Computed values

Calculations on P1 S3 Y4 (space group Cmmm) with DFT-r2SCAN yield a states at the Fermi level per eV per atom of its element (Y 4d) of 0.66, a states at the Fermi level per eV per atom of its element (P 3p) of 0.071 and a states at the Fermi level per eV per atom of its element (S 3p) of 0.074.

With DFT-r2SCAN, we obtain for C1 V2 (space group P3̄m1) a states at the Fermi level per eV per atom of its element (V 3d) of 0.51 and a states at the Fermi level per eV per atom of its element (C 2p) of 0.014.